{"formula": "an adatom of Ni on free-standing monolayer GeSe (puckered)", "xc": "HSE06", "remark": "the same atoms are lower as another defect; such values missed their lab check", "(0/+) defect level above the top of the valence band [eV]": 0.54, "donor ionization energy (0/+) [eV]": 1.37, "charge-state transition energy E(+1/0) on the absolute vacuum scale [eV]": -4.57, "acceptor ionization energy (-/0) [eV]": 1.03, "(-/0) defect level below the bottom of the conduction band [eV]": 0.88, "charge-state transition energy E(0/-1) on the absolute vacuum scale [eV]": -4.08}
{"formula": "α-BeO", "case": "Be-site W (W_{Be})", "xc": "r2SCAN with HSE06 band edges", "remark": "spin-orbit coupling matters here, and is left out; less sure for a partly filled d or f shell; an unsure finite-size correction; the host's gap may be too narrow", "(3+/4+) defect level above the top of the valence band [eV]": 1.25, "(3+/4+) defect level below the bottom of the conduction band [eV]": 8.32, "(2+/3+) defect level above the top of the valence band [eV]": 2.19, "(2+/3+) defect level below the bottom of the conduction band [eV]": 7.38, "(+/2+) defect level above the top of the valence band [eV]": 4.60, "(+/2+) defect level below the bottom of the conduction band [eV]": 4.96}
{"formula": "wurtzite ZnO", "sg": "P63mc", "case": "S on O's site next to a vacancy of O, net spin 1 μB at charge +1 and 0 μB at charge 0", "xc": "DD-r2SCAN", "remark": "one charge is never the lowest (negative U)", "(0/+) defect level above the top of the valence band [eV]": 1.94, "donor ionization energy (0/+) [eV]": 1.41}
{"formula": "MgZnSe2", "sg": "P-4m2", "case": "Pd on Zn's site, an ordered alloy", "xc": "DD-RSH-CAM", "remark": "less sure for a partly filled d or f shell; a charge may not be stable", "(2-/-) defect level above the top of the valence band [eV]": 3.65, "(2-/-) defect level below the bottom of the conduction band [eV]": 0.10}